DFT results

Q: What does HSE06 with spin–orbit coupling give for orthorhombic HgZnSe2 (Pmn21)?
A: The undoped electrical conductivity over relaxation time at 600 K is 0.0011 ×10¹⁸ per Ω m s and the undoped electrical conductivity over relaxation time at 900 K is 0.029 ×10¹⁸ per Ω m s.